DFT results

When Ag2NiFeSe4 (I-4) is calculated with r²SCAN+rVV10, the ΔE_f is -0.2 eV per atom.
When CsCuTiSeS2 (P21) is calculated with r²SCAN+rVV10, the ΔE_f is -1.3 eV per atom.
We ran rev-vdW-DF2 on GaS (P-62c) and found that its ΔE_f is -0.7 eV per atom. When GaS (P63/mmc) is measured, the formation enthalpy is -46.4 kcal/mol (298 K, combustion calorimetry).
We ran r²SCAN+rVV10 on SiAs2Te4 (P42/m) and found that its ΔE_f is 0.0 eV per atom.
We ran DFT-r2SCAN on CsSb4O6Cl (P6/mmm) and found that its ΔE_f is -1.5 eV per atom.
When K2W2O7 (P21/c) is calculated with r²SCANh, the ΔE_f is -2.4 eV per atom.
When RbKHf6Ti9C12O6 (P-31m) is calculated with DFT-r2SCAN, the ΔE_f is -1.6 eV per atom.
We ran DFT-r2SCAN on CsPb26Se26Br (Fm-3m) and found that its ΔE_f is -0.7 eV per atom.
When Ag12Mo4O17 (P-4) is calculated with r²SCAN+U, the ΔE_f is -1.0 eV per atom.
We ran r²SCAN+rVV10 on Bi23MoAs7Te24Se (Cm) and found that its ΔE_f is -0.1 eV per atom.
We ran DFT-r2SCAN on Bi14SnTcAs8S12 (P3m1) and found that its ΔE_f is -0.2 eV per atom.
We ran DFT-r2SCAN on RbPaAs2 (R-3m) and found that its ΔE_f is -1.0 eV per atom.
When Hf2Pt2SnGe (Pmn21) is calculated with r²SCAN+rVV10, the ΔE_f is -0.8 eV per atom.
We ran DFT-r2SCAN on Hf3NbCo8 (R3m) and found that its ΔE_f is -0.2 eV per atom.
When Ba3Ge2Po6 (R-3c) is calculated with DFT-HSE06, the ΔE_f is -1.0 eV per atom.
We ran DFT-PBEsol on Ba3ScRuAsO4 (P4/nmm) and found that its ΔE_f is -2.4 eV per atom.